Simulation summary

C on Ga's site with added H near the interface of Al2O3 on cation-terminated In0.5Ga0.5As(001), 2.9 Å into the In0.5Ga0.5As from interface 1, the upper cation-terminated (001) face of In0.5Ga0.5As against Al2O3 by HSE06 (remark: one site in one model; includes a wider rearrangement of the stack; the defect moves or rebonds away from this site; this method missed its lab check) → thermodynamic charge transition level ε(+2/0) referenced to the In0.5Ga0.5As valence band maximum 0.14 eV